Computed values

| compound | symmetry | method | remark | result | experiment |
|---|---|---|---|---|---|
| AuCoNa4O5 | Cmcm | r²SCAN+U and HSE06 | has imaginary modes | ε∞ 3.45; refractive index (RI) 1.86; Δn 0.236; below-gap reflectance 0.090; electronic polarizability αe 15.3 Å³ per formula unit; highest polar LO phonon frequency 769 1/cm | - |
| AlGa2Te3 | C2/m | HSE06 | - | ε∞ 7.77; refractive index (RI) 2.79; Δn 0.395; below-gap reflectance 0.223; electronic polarizability αe 30.6 Å³ per formula unit | - |
| TiMnO3 | Pnma | r²SCAN+U and HSE06 | has imaginary modes | ε∞ 5.77; refractive index (RI) 2.40; Δn 0.047; below-gap reflectance 0.170; electronic polarizability αe 7.58 Å³ per formula unit; highest polar LO phonon frequency 779 1/cm | TiMnO3 (pyrophanite): refractive index = 2.48 (at 589 nm, single listed index); TiMnO3 (pyrophanite, R-3): size of the birefringence = 0.27 (at 589 nm) |
| NdTeO3Br | P4/nmm | r²SCAN and r²SCAN+rVV10 | has imaginary modes | ε∞ 6.77; refractive index (RI) 2.60; Δn 0.487; below-gap reflectance 0.198; electronic polarizability αe 15.7 Å³ per formula unit; highest polar LO phonon frequency 679 1/cm | - |
| Cd3Se2S | Cc | r²SCAN and r²SCAN+rVV10 | - | ε∞ 6.17; lattice contribution to the static dielectric constant 3.41; refractive index (RI) 2.48; Δn 0.003; below-gap reflectance 0.182; electronic polarizability αe 24.7 Å³ per formula unit | - |
| MnC6N2H4Br2 | P21 | HSE06 | - | ε∞ 3.08; refractive index (RI) 1.75; Δn 0.208; below-gap reflectance 0.075; electronic polarizability αe 21.4 Å³ per formula unit | - |
| BeZnSe2 | Cm | r2SCAN | - | ε∞ 5.93; lattice contribution to the static dielectric constant 2.57; refractive index (RI) 2.44; Δn 0.041; below-gap reflectance 0.175; electronic polarizability αe 11.8 Å³ per formula unit | - |
| U3CuO10 | P-1 | HSE06 | - | ε∞ 4.26; refractive index (RI) 2.06; Δn 0.186; below-gap reflectance 0.121; electronic polarizability αe 25.6 Å³ per formula unit | - |
| Tb2OSeF2 | P63/m | HSE06 | - | ε∞ 4.28; refractive index (RI) 2.07; Δn 0.168; below-gap reflectance 0.121; electronic polarizability αe 12.0 Å³ per formula unit | - |
| Mn2ZnF6 | P42/mnm | HSE06 | - | ε∞ 2.29; refractive index (RI) 1.51; Δn 0.031; below-gap reflectance 0.042; electronic polarizability αe 8.14 Å³ per formula unit | - |
| URbO3Cl | P21/m | HSE06 | - | ε∞ 3.03; refractive index (RI) 1.74; Δn 0.215; below-gap reflectance 0.073; electronic polarizability αe 12.3 Å³ per formula unit | - |
| Zn3O9S2 | P21/m | HSE06 | - | ε∞ 2.69; refractive index (RI) 1.64; Δn 0.018; below-gap reflectance 0.059; electronic polarizability αe 14.9 Å³ per formula unit | - |
| NiSiO3 | C2/c | HSE06 | - | ε∞ 3.12; refractive index (RI) 1.77; Δn 0.046; below-gap reflectance 0.077; electronic polarizability αe 5.31 Å³ per formula unit | - |
| SrCuRuO5 | C2/c | HSE06 | - | ε∞ 46.4; refractive index (RI) 6.81; Δn 7.238; below-gap reflectance 0.554; electronic polarizability αe 22.6 Å³ per formula unit | - |
| Cr8Fe3MgO16 | P-4m2 | r²SCAN+U and HSE06 | - | ε∞ 4.64; lattice contribution to the static dielectric constant 8.17; refractive index (RI) 2.15; Δn 0.101; below-gap reflectance 0.134; electronic polarizability αe 38.5 Å³ per formula unit | - |
| Ca2Ba2Sb2O | I4/mmm | r²SCAN and r²SCAN+rVV10 | - | ε∞ 8.01; lattice contribution to the static dielectric constant 11.6; refractive index (RI) 2.83; Δn 0.296; below-gap reflectance 0.228; electronic polarizability αe 35.1 Å³ per formula unit | - |